Simulation summary

According to PBEsol, corundum-type Mg4Ta2O9 in P-3c1 (-2% biaxial strain in the (11-20) plane) has a calculated VBM–CBM gap of 4.08 eV.